Computed values

- trigonal Fe₃B₇O₁₃I boracite: HSE06 calculated energy band gap 4.1 eV
- Bi₂InTe₄ in R3̄m: r2SCAN+rVV10 E_form -0.3 eV per atom
- Ca₂Pt₂Si in Fdd2: r2SCAN B0 85 GPa
- rock-salt SnTe in Fm-3m, (111) surface: r2SCAN+rVV10 surface energy σ 0.4 J m⁻²
- CrPd₈(301) surface in I4/mmm: r2SCAN (remark: on (301), S next to Cr and Pd, H to Pd) r2SCAN dissociative adsorption energy of H₂S (adjacent fragments) -1.94 eV
- Sr₄Ti₅Si₄O₂₂(201̄) surface in C2/m: r2SCAN surface energy σ 1.2 J m⁻²
- Sc3SiTe2 in R-3m: r2SCAN modulus of rigidity 44 GPa, modulus of elasticity in tension 109 GPa
- Cu₂MgSiSe₂S₂ in C2: r2SCAN+rVV10 E_form -0.7 eV per atom
- ordered BeSnAs₀.₅P₁.₅ in C2: r2SCAN+rVV10 volume per atom 20 Å³/atom
- D88 Zr₅Si₃: r2SCAN modulus of rigidity 89 GPa, modulus of elasticity in tension 218 GPa [experiment: Young's modulus = 220 GPa]
- scheelite-type CaCrO₄: r2SCAN E_form -2.5 eV per atom [experiment: CaCrO4 (tetragonal, I41/amd): formation enthalpy = -1379 kJ/mol]
- Hf₂TiO₆ in Pbcn, gap: HSE06, wavelength: 589, thickness: 500: an independent-particle absorption spectrum (r2SCAN, shifted to HSE06's gap) calculated absorption onset offset E_onset − Eg 0.06 eV, n at 589 nm 2.18, 589 nm birefringence 0.088